Computed values

* InZnRh4Sc2 in P4/mmm: r²SCAN volume per atom 16 Å^3/atom
* C16H10FNOS in P-1: r2SCAN+rVV10 VB1–VB2 splitting 0.16 eV
* AmCs4O5 in I4: HSE calculated minimum direct band gap 2.28 eV
* Zn5NbTi6 in Cmmm: r²SCAN resistivity–mean free path product along the worst axis 55.8 ×10⁻¹⁶ Ω m²
* CoCu3F8 in P1: r2SCAN+U shifted to the HSE06 gap zero-frequency electronic refractive index 1.62, clamped-ion dielectric permittivity ε(∞) 2.63, index of refraction at 589 nm 1.69, Δn (long-wavelength limit) 0.171, birefringence (λ = 589 nm) 0.239, V-number 8.9
* BiGa4Pd15 in P4/mmm: r²SCAN resistivity–mean free path product along the worst axis 30.0 ×10⁻¹⁶ Ω m²
* CdKRbH4 in Cmcm: r²SCAN occupation n_4p per Rb atom 6.0, VBM-referenced center of mass of the occupied Rb 4p partial DOS -10.42 eV, occupation n_3p per K atom 6.0, VBM-referenced center of mass of the occupied K 3p partial DOS -13.14 eV, occupation n_4d per Cd atom 10, VBM-referenced center of mass of the occupied Cd 4d partial DOS -6.97 eV
* NpUO5 in C2/c: r2SCAN shifted to the HSE06 gap RI (589 nm, ⊥ bc plane) 2.12, refractive index at 589 nm for light polarized along c 2.14, index of refraction along b at a wavelength of 589 nm 2.25
* MgCa6Ba in R-3m: r²SCAN E_f 0.0 eV per atom
* Ca3AlP3 in P-1: r2SCAN+rVV10 volume per atom 25 Å^3/atom
* AlInZrMg in Pmmm: r²SCAN zirconium 4d density of states at the Fermi energy per eV per zirconium atom 0.72, indium 5s density of states at the Fermi energy per eV per indium atom 0.010, indium 5p density of states at the Fermi energy per eV per indium atom 0.14, aluminum 3p density of states at the Fermi energy per eV per aluminum atom 0.12
* Y7GdO12 in I212121: r²SCAN occupation n_2p per O atom 4.9, VBM-referenced center of mass of the occupied O 2p partial DOS -1.49 eV
* Au8Pt2Pd in C2/m: r²SCAN energy width ΔE of the hyperbolic window 0.00 eV, mean interband ε″ (800–2500 nm) 32
* C8H10BaN4O8 in P-1: r2SCAN+rVV10 VB1–VB2 splitting 0.00 eV
* C15H6CuN7S in Pmn21: r2SCAN+rVV10 hole effective mass along b 0.68 m₀, hole effective mass along c 27 m₀
* GaZn3Hf4 in Pmm2: r²SCAN absorption cross section per particle volume (C_abs/V) for a small sphere immersed in water, 400 to 700 nm 20 μm²/μm³, absorption cross section per particle volume (C_abs/V) for a small sphere immersed in water, 700 to 1350 nm 7.5 μm²/μm³